First-principles data

gaseous TeMePh, name: methyl(phenyl)tellurium by binary-encounter-Bethe (BEB) theory on Hartree-Fock orbitals with an ωB97M-V threshold (remark: not checked against measurements) => total electron-impact ionization cross section at 50 eV 20.0 Å², total electron-impact ionization cross section at 70 eV 20.7 Å², total electron-impact ionization cross section at 100 eV 19.7 Å², total electron-impact ionization cross section at 200 eV 15.2 Å², total electron-impact ionization cross section at 500 eV 8.70 Å², total electron-impact ionization cross section at 1000 eV 5.23 Å²
gaseous Fe(CO)3(NMe3), name: tricarbonyl(trimethylamine)iron by binary-encounter-Bethe (BEB) theory on G0W0 levels//ωB97X-D3(BJ) (remark: not checked against measurements) => total electron-impact ionization cross section at 50 eV 22.6 Å², total electron-impact ionization cross section at 70 eV 24.8 Å², total electron-impact ionization cross section at 100 eV 25.0 Å², total electron-impact ionization cross section at 200 eV 21.2 Å², total electron-impact ionization cross section at 500 eV 13.2 Å², total electron-impact ionization cross section at 1000 eV 8.23 Å²